Calculated properties

| crystal | space group | functional | remark | result |
|---|---|---|---|---|
| CuSbTeO<sub>6</sub> | P-31c | HSE | - | theoretical band gap 0.13 eV |
| Ag<sub>4</sub>Au<sub>4</sub>Ge | I4/mmm | r²SCAN | - | volume 17.4 Å³ per atom |
| Zr2Ti2SbAs | I4mm | r²SCAN | metallic, and in good metals electrons carry most of the heat | bulk over shear modulus 2.09; longitudinal sound speed 5.62 km/s; transverse sound speed 3.04 km/s; mean sound speed 3.39 km/s; Debye temperature 377 K; minimum lattice thermal conductivity 0.91 W/(m K) |
| YGa<sub>3</sub> | R-3m | r²SCAN | - | formation energy -0.57 eV per atom |
| NbPt<sub>2</sub>Zn | P4/mmm | r²SCAN | - | absorption of a small sphere in water (400 to 700 nm) 13 μm²/μm³; absorption of a small sphere in water (700 to 1350 nm) 4.2 μm²/μm³ |
| Sc<sub>8</sub>PtAg<sub>2</sub> | C2/m | r²SCAN | - | nearest neighbours (Sc–Ag) 2.70 Å; nearest neighbours (Sc–Pt) 2.72 Å |
| TiNb6Mo3 | P21/m | r²SCAN | - | field gradient Vzz (Ti) 0.51 ×10²¹ V/m²; field gradient's asymmetry (Ti) 0.47; quadrupole coupling size (Ti) 3.05 MHz; highest NQR line (Ti) 0.639 MHz |
| BaRh2F12 | P-1 | r2SCAN+rVV10 shifted to the HSE06 gap | - | refractive index at 589 nm (at 40° from c) 2.79; refractive index at 589 nm (at 45° from a) 3.33; refractive index at 589 nm (at 31° from b) 3.29 |
| CaUBr<sub>6</sub> | C2/c | r2SCAN+rVV10 | - | electron mass (along b) 18 m_e; electron mass (at 4° from the normal to the bc plane) 21 m_e |
| Ba<sub>2</sub>Au<sub>3</sub>Sn<sub>6</sub> | P-62m | r²SCAN | - | wavelength (dip in reflectance) 520 nm; reflectance (dip in reflectance) 55 % |
| bismuth telluride iodide (BiTeI) | P3m1 | r2SCAN+rVV10 | - | electron density of states mass 0.40 m_e; effective density of conduction states at 300 K 6.4e+18 per cm³; distance to the next conduction band 0.48 eV; hole mass 0.80 m_e; hole density of states mass 2.2 m_e; effective density of valence states at 300 K 7.9e+19 per cm³ |
| Ag5Co3F12 | P-62m | r2SCAN+U | - | states at the Fermi level 0.60 per eV per atom |
| CaBi<sub>2</sub>TeO<sub>8</sub> | Cmmm | r²SCAN | - | states at Fermi level with spin-orbit coupling 0.13 per eV per atom |
| LaAu<sub>4</sub>Sn<sub>6</sub> | I-42m | r²SCAN | - | colour CIELAB (L*) 84; colour CIELAB (a*) 0.00; colour CIELAB (b*) 0.00; colour CIELAB (C*) 0.00 |
| Mn<sub>2</sub>O(PO<sub>4</sub>) | C2/c | r2SCAN+U | - | electron mass (at 3° from c) 2.5 m_e; electron mass (at 3° from the normal to the bc plane) 18 m_e; electron mass (along b) 19 m_e |
| Fr<sub>2</sub>BrCl | R-3m | r2SCAN+rVV10 | - | mean electron effective mass 0.35 electron masses |